Calculated properties

Crystal  Symmetry  experiment  Theory  Result
GaGeAsS  P3m1  -  DFT (r2SCAN)  refractive indices for light polarised (across c) 3.041; refractive indices for light polarised (along c) 2.552
La₅GaSe₈  I-4, No. 82  -  DFT (r2SCAN)  refractive indices for light polarised (across c) 3.022; refractive indices for light polarised (along c) 2.970
Mg2Cd3TeS4  I-4m2  -  r2SCAN and r2SCAN+rVV10  refractive indices for light polarised (across c) 2.291; refractive indices for light polarised (along c) 2.246
ZnAl2GeN4  I-42m  -  DFT (r2SCAN)  refractive indices for light polarised (across c) 2.204; refractive indices for light polarised (along c) 2.202
CH₃NH₃AsO₂·H₂O  P2₁, No. 4  -  r2SCAN and r2SCAN+rVV10  refractive indices for light polarised (at θ = 63° from z and φ = 0° from x) 1.555; refractive indices for light polarised (at θ = 27° from z and φ = 180° from x) 1.602; refractive indices for light polarised (along b) 1.662
Mg₂HgCdSe₄  I-42m, No. 121  -  r2SCAN and r2SCAN+rVV10  refractive indices for light polarised (across c) 2.431; refractive indices for light polarised (along c) 2.392
ZnSnAsP  I2₁2₁2₁, No. 24  -  DFT (r2SCAN)  refractive indices for light polarised (along a) 3.452; refractive indices for light polarised (along b) 3.460; refractive indices for light polarised (along c) 3.455
BaZn₃ScGaO₇  P6₃mc, No. 186  -  DFT (r2SCAN)  refractive indices for light polarised (across c) 1.985; refractive indices for light polarised (along c) 1.980
BaTiO₃  C222₁, No. 20  BaTiO3 (P4mm): refractive index 2.4 (single crystal, at 633 nm, in the basal plane); BaTiO3 (tetragonal, P4mm): refractive index 2.365 (along c, 303 K, typical value)  DFT (r2SCAN)  refractive indices for light polarised (along a) 2.215; refractive indices for light polarised (along b) 2.272; refractive indices for light polarised (along c) 2.334
GaIrS  Pmn2₁, No. 31  -  DFT (r2SCAN)  refractive indices for light polarised (along a) 3.961; refractive indices for light polarised (along b) 4.068; refractive indices for light polarised (along c) 4.367
W3Se2S4  P3m1  -  DFT (r2SCAN)  refractive indices for light polarised (across c) 3.656; refractive indices for light polarised (along c) 2.251
ZnBeS2  P-4m2  -  DFT (r2SCAN)  refractive indices for light polarised (across c) 2.274; refractive indices for light polarised (along c) 2.299